DFT results

Formula & Space group & Theory & Result \\
\hline
K2MnI6 & Fm-3m & PET-OMat-S (machine-learned potential) & formation energy -0.9 eV per atom \\
ordered Mg0.5Cd0.5S & Cm & PBEsol & electron effective mass 0.20 electron masses \\